Simulation summary

MnO$_{6}$PdSr$_{2}$ (No. 148) | r2SCAN with spin–orbit coupling | magnetic anisotropy constant 0.051 MJ/m³ | magnetic anisotropy energy 0.037 meV per magnetic atom
Ca$_{10}$O$_{24}$P$_{6}$Se (No. 147), 300 K | r²SCAN | lattice thermal conductivity 1.4 W/(m K) | isotopically pure lattice thermal conductivity 1.4 W/(m K) | lattice thermal diffusivity 0.63 mm²/s | heat capacity weighted anharmonic linewidth percent of frequency 3.6
zinc-blende GeSi (F-43m), Ag on Ge's site, in the growth that favours it most | r2SCAN with HSE06 band edges | formation energy with Fermi level at valence band top (charge -1) 3.07 eV | formation energy with Fermi level at valence band top (charge -2) 4.07 eV | formation energy with Fermi level at valence band top (charge -3) 5.59 eV
Mn$_{3}$O$_{10}$Zn (No. 1) | r2SCAN+U+rVV10 | calculated least direct gap 1.97 eV
Mg$_{2}$MnSe$_{3}$ (No. 44) | r2SCAN+rVV10 | rms displacement at 298 K (Mg, a) 0.127 Å | rms displacement at 298 K (Mg, b) 0.128 Å | rms displacement at 298 K (Mg, c) 0.133 Å | rms displacement at 298 K (Mn, a) 0.130 Å | rms displacement at 298 K (Mn, b) 0.126 Å | rms displacement at 298 K (Mn, c) 0.130 Å
AlGa$_{2}$PdPt$_{2}$Zr$_{3}$ (No. 38) | r²SCAN | field gradient Vzz (Pt) 28.7 ×10²¹ V/m² | field gradient's asymmetry (Pt) 0.27
C$_{6}$H$_{4}$CsNO$_{3}$ (No. 14), Cl incorporated on the O sublattice, 4e site (0.14, 0.49, 0.16), in equilibrium with the decomposition products of the host | r2SCAN+rVV10 with HSE06 band edges (remark: further charges may be stable) | formation energy with Fermi level at valence band top (charge +1) 0.94 eV
BiO$_{8}$P$_{2}$Y (No. 119), Bi self-interstitial | r2SCAN with HSE06 band edges (remark: further charges may be stable) | transition level above valence band (+3/+2) 2.92 eV
CuPd$_{14}$Rh (No. 38) | r2SCAN with spin–orbit coupling | magnetic anisotropy constant 0.14 MJ/m³ | magnetic anisotropy energy 0.20 meV per magnetic atom
F$_{3}$O$_{2}$Ti$_{2}$ (No. 9) | r2SCAN+U | nearest neighbours (Ti–O) 1.87 Å | nearest neighbours (Ti–F) 1.96 Å
AuIr$_{3}$Sn$_{4}$Sr$_{2}$ (No. 115) | r²SCAN | lowest plasmon 12.63 eV | width of hyperbolic range 0.00 eV
Cu2CdGeTe3Se (Cm) | r2SCAN+rVV10 | rms displacement at 298 K (Ge, a) 0.105 Å | rms displacement at 298 K (Ge, b) 0.104 Å | rms displacement at 298 K (Ge, c) 0.100 Å | rms displacement at 298 K (Te, a) 0.111 Å | rms displacement at 298 K (Te, b) 0.108 Å | rms displacement at 298 K (Te, c) 0.112 Å
KHgInCl6 (P-31c) | r2SCAN+rVV10 | quadrupole coupling size (Hg) 25.2 MHz | highest NQR line (Hg) 12.6 MHz
Hf$_{3}$Ir$_{2}$Zn (No. 123), 193Ir Mössbauer spectrum | r²SCAN | quadrupole splitting (Ir) -1.48 mm/s | field gradient Vzz (Ir) -9.59 ×10²¹ V/m² | field gradient's asymmetry (Ir) 0.00
LaO$_{9}$Ta$_{3}$ (No. 11), holes | r2SCAN with spin–orbit coupling | Seebeck coefficient at 300 K (doping 1e+21 per cm³) 174 μV/K
Cr3AsN (I4/mcm) | r²SCAN | lowest plasmon 19.89 eV | width of hyperbolic range 0.00 eV